DFT results

gaseous LaCp3(NH2Me) was studied in PBE0-D3(BJ), where its shortest La-C distance (centre to ligand) equals 2.814 Å, its longest La-C distance (centre to ligand) equals 2.870 Å, its La-N distance (centre to ligand) equals 2.696 Å, its intrinsic atomic orbital charge on the central La equals 1.08 e and its Bader charge on the central La equals 1.89 e.

Within PBE0-D3(BJ), gaseous LaCp3(PH3) is found to have a shortest La-C distance (centre to ligand) of 2.811 Å, a longest La-C distance (centre to ligand) of 2.853 Å, a La-P distance (centre to ligand) of 3.077 Å, an intrinsic atomic orbital charge on the central La of 0.98 e and a Bader charge on the central La of 1.84 e.

gaseous La(allyl)3 was studied in PBE0-D3(BJ), where its shortest La-C distance (centre to ligand) equals 2.650 Å, its longest La-C distance (centre to ligand) equals 2.761 Å, its intrinsic atomic orbital charge on the central La equals 1.11 e and its Bader charge on the central La equals 1.82 e.